DFT results

According to LAK on r2SCAN geometries, an O atom (bonded to 1 In and 3 Zn at 1.91 to 2.14 Å) in amorphous InGaZnO4 of low density (5.53 g/cm³) (defect-free, quenched sample 1) (remark: such values missed their lab check; a learned potential made the glass; the sign means little, as η is near 1) has a ¹⁷O C_Q of 2.34 MHz. According to HSE06 on r2SCAN geometries, an O atom (bonded to 3 In and 1 Zn; to 2 In and 1 Zn without the defect; 3.31 Å from the defect) at interstitial H (charge +1; as a hydroxyl; nearest metals Zn at 2.2 Å, Ga at 2.5 Å, In at 2.6 Å, In at 2.9 Å and In at 2.9 Å) in amorphous In-Ga-Zn-O (In:Ga:Zn = 3:1:2) (remark: such values missed their lab check; a learned potential made the glass) has a ¹⁷O C_Q of 1.46 MHz. At the r2SCAN level, an O atom (bonded to 3 Ga; 2.64 Å from the defect) at interstitial H (charge +1; as a hydroxyl; nearest metals Ga at 2.3 Å, Zn at 2.4 Å, Zn at 2.7 Å, Zn at 2.7 Å and Ga at 3.2 Å) in amorphous In-Ga-Zn-O (In:Ga:Zn = 1:3:2) (remark: such values missed their lab check; a learned potential made the glass) shows a ¹⁷O C_Q of 5.90 MHz and an EFG tensor asymmetry of 0.60.